At the DFT (PBEsol) level, Sb substituting for Cd in Mg2CdZn2O5 (space group I-4m2) (1 in 5) shows a substitution energy of 1.30 eV. According to DFT (PBEsol), Si at the C position (Si_{C}) in Sc4CSn2 (space group I4/mmm, #139) (on 1 of 5 sublattice sites) has a substitution energy of 2.31 eV. At the DFT (PBEsol) level, Al at the Hg position (Al_{Hg}) (site 1 of 3) in Hg5O4Br2 (space group Ibam, #72) (on 1 of 20 sublattice sites) (remark: doubtful: two programs disagree under PBEsol) shows a substitution energy of -5.31 eV. According to rev-vdW-DF2, Cd at the Zn position (Cd_{Zn}) (site 1 of 2) in monoclinic zinc diarsenide (on 1 of 16 sublattice sites) (remark: doubtful: it includes the strain energy of another functional's geometry) has a substitution energy of 0.49 eV. According to DFT (PBEsol), Ta at the Hf position (Ta_{Hf}) (site 2 of 2) in Hf4GaSnN2 (space group P-6m2, #187) (on 1 of 16 sublattice sites) has a substitution energy of 1.05 eV. According to DFT (PBEsol), Ag at the Pb position (Ag_{Pb}) in SrYPb6 (space group Fm-3m, #225) (on 1 of 24 sublattice sites) (remark: doubtful) has a substitution energy of 0.36 eV. According to PET-OMat-S (machine-learned potential), vanadium at the Au position in fluorite-type AuIn2 (on 1 of 8 sublattice sites) has a substitution energy of 1.76 eV. At the PET-OMat-S (machine-learned potential) level, Co at the Pd position (Co_{Pd}) (5-fold site) in Ca2Pd3AgSb4 (space group C222, #21) (on 1 of 9 sublattice sites) shows a substitution energy of 0.80 eV.